[r²SCAN] Nb2W3 (space group Fmmm), (010) surface, 9.1-Å-thick slab: D(E) averaged from about 0.2 eV below to about 0.2 eV above E_F = 0.725 states/eV per atom